First-principles data

rhombohedral NbLi7O6 in R3, no. 146 by r2SCAN => self-trapped electron level depth 1.93 eV, EST (electron) 0.83 eV, energy gain from electron self-localization on a metal or metalloid atom 0.83 eV
rhombohedral Au12Pd5Ca2 in R-3m, no. 166 by r2SCAN => density 13.89 g/cc, formation energy with respect to competing phases 30 meV atom⁻¹, cohesion energy 3.77 eV/atom, electronic DOS g(EF) 0.31 per eV per atom
trigonal Hf3ScN2 in P-3m1, no. 164 by r2SCAN => density 10.81 g/cc, formation energy with respect to competing phases 96 meV atom⁻¹, cohesion energy 6.83 eV/atom, electronic DOS g(EF) 0.79 per eV per atom
CaAl2Si2 in P-3m1 by r2SCAN => shear modulus 46 GPa, Young modulus 112 GPa
Cu10Hg3Zn2Sn5S20 in C2, interstitial H by the study of a defect (r²SCAN, against HSE06's band edges) => defect formation energy at mid-gap under the most favorable growth conditions 1.25 eV
SnGeS2 in Pmc21 by r2SCAN => m*e along the lightest axis 0.27 mₑ, largest principal value of the conduction-band effective mass tensor 0.52 mₑ, CB to CB+1 separation ΔE at the CBM k-point 0.55 eV, smallest vertical gap to the next band up among states near the conduction band edge 0.26 eV, splitting between the spin-up and spin-down conduction band minima 0.00 eV, hole effective mass in the lightest direction 0.24 mₑ
Ruddlesden-Popper ZrBa2O4 in I4/mmm, no. 139 by derived from r²SCAN, and from the RPA on the lowest face (on RPBE's orbitals, with r²SCAN's relaxation) => RPA Griffith toughness 0.453 MPa √m
trigonal AlGaCu2O4 in P-3m1, no. 164 by r2SCAN => density 5.75 g/cc, formation energy with respect to competing phases 10 meV atom⁻¹, cohesion energy 5.09 eV/atom